At the HSE06 + SOC level, n-type conduction in Ag3Sc(PO4)2 (C2/m) shows a Seebeck coefficient S at T = 600 K and doping concentration 1e+18 cm⁻³ of -523 μV K⁻¹, a Seebeck coefficient S at T = 600 K and doping concentration 1e+19 cm⁻³ of -327 μV K⁻¹, a Seebeck coefficient S at T = 600 K and doping concentration 1e+20 cm⁻³ of -148 μV K⁻¹ and a Seebeck coefficient S at T = 600 K and doping concentration 1e+21 cm⁻³ of -39 μV K⁻¹.
At the r2SCAN + SOC level, hole carriers in BiVO4 (bismuth orthovanadate) (Pbcn) shows a Seebeck coefficient S at T = 600 K and doping concentration 1e+18 cm⁻³ of 726 μV K⁻¹, a Seebeck coefficient S at T = 600 K and doping concentration 1e+19 cm⁻³ of 528 μV K⁻¹, a Seebeck coefficient S at T = 600 K and doping concentration 1e+20 cm⁻³ of 333 μV K⁻¹ and a Seebeck coefficient S at T = 600 K and doping concentration 1e+21 cm⁻³ of 153 μV K⁻¹.
At the HSE06 + SOC level, electrons in LuOBr (P4/nmm) shows a Seebeck coefficient S at T = 600 K and doping concentration 1e+18 cm⁻³ of -526 μV K⁻¹, a Seebeck coefficient S at T = 600 K and doping concentration 1e+19 cm⁻³ of -330 μV K⁻¹, a Seebeck coefficient S at T = 600 K and doping concentration 1e+20 cm⁻³ of -152 μV K⁻¹ and a Seebeck coefficient S at T = 600 K and doping concentration 1e+21 cm⁻³ of -56 μV K⁻¹.
At the r2SCAN + SOC level, holes in BPS4 (I222) shows a Seebeck coefficient S at T = 600 K and doping concentration 1e+18 cm⁻³ of 721 μV K⁻¹, a Seebeck coefficient S at T = 600 K and doping concentration 1e+19 cm⁻³ of 522 μV K⁻¹, a Seebeck coefficient S at T = 600 K and doping concentration 1e+20 cm⁻³ of 325 μV K⁻¹ and a Seebeck coefficient S at T = 600 K and doping concentration 1e+21 cm⁻³ of 136 μV K⁻¹.
At the HSE06 + SOC level, n-type conduction in Mg2SnO4 (magnesium orthostannate) (Pbam) shows a Seebeck coefficient S at T = 600 K and doping concentration 1e+18 cm⁻³ of -441 μV K⁻¹, a Seebeck coefficient S at T = 600 K and doping concentration 1e+19 cm⁻³ of -248 μV K⁻¹ and a Seebeck coefficient S at T = 600 K and doping concentration 1e+20 cm⁻³ of -89 μV K⁻¹.
According to r2SCAN + SOC, n-type conduction in Sr2MgCrN4 (Pmmn) (remark: The undoped crystal's own electrons and holes change the coefficient by 10 μV/K or more up to 10¹⁸ per cm³ at 900 K, and the second set's often at heavier doping and lower temperature too. Those values hang on the gap, and on giving electrons and holes the same relaxation time. r2SCAN usually makes a gap too narrow. HSE06 gives these bands a gap of 1.97 eV) has a Seebeck coefficient S at T = 600 K and doping concentration 1e+18 cm⁻³ of -657 μV K⁻¹, a Seebeck coefficient S at T = 600 K and doping concentration 1e+19 cm⁻³ of -459 μV K⁻¹, a Seebeck coefficient S at T = 600 K and doping concentration 1e+20 cm⁻³ of -263 μV K⁻¹ and a Seebeck coefficient S at T = 600 K and doping concentration 1e+21 cm⁻³ of -85 μV K⁻¹.
According to r2SCAN + SOC, holes in Sr2ZnSbP (P21/m) (remark: The undoped crystal's own electrons and holes change the coefficient by 10 μV/K or more up to 10¹⁸ per cm³ at 900 K, and the second set's often at heavier doping and lower temperature too. Those values hang on the gap, and on giving electrons and holes the same relaxation time. r2SCAN usually makes a gap too narrow. HSE06 gives these bands a gap of 0.97 eV) has a Seebeck coefficient S at T = 600 K and doping concentration 1e+18 cm⁻³ of 450 μV K⁻¹, a Seebeck coefficient S at T = 600 K and doping concentration 1e+19 cm⁻³ of 261 μV K⁻¹ and a Seebeck coefficient S at T = 600 K and doping concentration 1e+20 cm⁻³ of 105 μV K⁻¹.
According to HSE06 + SOC, n-type conduction in In3GaO6 (Ia-3) has a Seebeck coefficient S at T = 600 K and doping concentration 1e+18 cm⁻³ of -394 μV K⁻¹, a Seebeck coefficient S at T = 600 K and doping concentration 1e+19 cm⁻³ of -205 μV K⁻¹ and a Seebeck coefficient S at T = 600 K and doping concentration 1e+20 cm⁻³ of -66 μV K⁻¹.